Ag2GeSiS4 (space group Fmm2) by DFT-LDA => hole conductivity effective mass (directional harmonic mean) 0.616 m_0
In3GaSeS3 (space group Pm) by LAK => hole conductivity effective mass (directional harmonic mean) 0.732 m_0
Y2ScAu3O6 (space group C2/m) by r²SCAN (remark: doubtful) => hole conductivity effective mass (directional harmonic mean) 0.516 m_0
MgCd5S4Te2 (space group Pmm2) by GGA-PBEsol => hole conductivity effective mass (directional harmonic mean) 0.264 m_0, VRH shear modulus G 15.71 GPa, polycrystalline Young's modulus (Hill) 42.81 GPa, highest phonon frequency at q = 0 for the cell used in the calculation 337.5 cm⁻¹, Voigt-Reuss-Hill Poisson ratio ν_VRH 0.363, longitudinal sound speed in the polycrystalline material 3.849 km/s